GaAlBP3 (space group Cm), neutral Li at an interstitial site, 36-site supercell / r2SCAN / largest shift of a host atom 0.145 Å
ZnGa6SnN8 (space group Pm), neutral Ga self-interstitial, 32-site supercell / r2SCAN / largest shift of a host atom 0.897 Å
Al2B4N5As (space group R3), neutral B interstitial, 48-atom cell / HSE06 / largest shift of a host atom 0.472 Å
MgTe (space group Imm2), neutral O at an interstitial site, biaxial ε∥ = +0.5% on (110), 32 atoms/cell / PBEsol / largest shift of a host atom 0.824 Å
Co6ZrSi4 (space group P-6m2), neutral H at an interstitial site, 33-site supercell / r2SCAN / largest shift of a host atom 0.119 Å
Sr2PdAg (space group P2_1/m), neutral O at an interstitial site, 32-site supercell / r2SCAN / largest shift of a host atom 0.285 Å
Cd3Zn4S4Se3 (space group R3m), neutral O at an interstitial site, 42-site supercell / r2SCAN / largest shift of a host atom 1.296 Å
Sc3RhPd2Ga3 (space group P-62m), neutral H interstitial, 27-atom cell / r2SCAN / largest shift of a host atom 0.143 Å
Cd4Zn4Se7Te (space group Pmm2), neutral Zn interstitial, 32-atom cell / r2SCAN / largest shift of a host atom 0.352 Å
Y3IrPdAgIn3 (space group P3), neutral Ir self-interstitial, 27-site supercell / r2SCAN / largest shift of a host atom 0.686 Å
Li2SnF6 (space group P4_2/mnm), neutral H at an interstitial site, 36-site supercell / r2SCAN / largest shift of a host atom 0.722 Å
Zr6RuSn2 (space group P-62m), neutral H at an interstitial site, 27-site supercell / r2SCAN / largest shift of a host atom 0.045 Å
Pt6AuSn (space group P4/mmm), neutral B at an interstitial site, 32-site supercell / r2SCAN / largest shift of a host atom 0.171 Å
SrAg3Ga9 (space group P-1), neutral vacant Ga site (5-fold site), 26-site supercell / PBEsol / largest shift of a host atom 0.415 Å
In4Ga3PAs6 (space group P1), neutral As self-interstitial, 28-site supercell / r2SCAN / largest shift of a host atom 1.144 Å
Sr2Ca2Zn3 (space group R-3m), neutral Ca self-interstitial, 28-site supercell / r2SCAN / largest shift of a host atom 0.254 Å
vacancy-ordered double perovskite Cs2TeI6, neutral H at an interstitial site, 36-site supercell / r2SCAN / largest shift of a host atom 0.354 Å
CePdAl3 (space group I4mm), neutral Ce interstitial, 25-atom cell / PBEsol / largest shift of a host atom 1.191 Å
GeSi3 (space group P31m), neutral Li at an interstitial site, 72-site supercell / r2SCAN / largest shift of a host atom 0.062 Å
ZrPt5Zn4 (space group P4/mmm), neutral Pt self-interstitial, 40-site supercell / r2SCAN / largest shift of a host atom 1.085 Å
HgZnS2 (space group Pm), neutral S self-interstitial, 24-site supercell / r2SCAN / largest shift of a host atom 1.188 Å
Rb2CdSn (space group Cmcm), neutral Rb self-interstitial, 32-site supercell / r2SCAN / largest shift of a host atom 1.984 Å
NbPt6Sn (space group P4/mmm), neutral H at an interstitial site, 32-site supercell / r2SCAN / largest shift of a host atom 0.090 Å
In6AlPAs6 (space group Imm2), neutral P interstitial, 28-atom cell / PBEsol / largest shift of a host atom 1.215 Å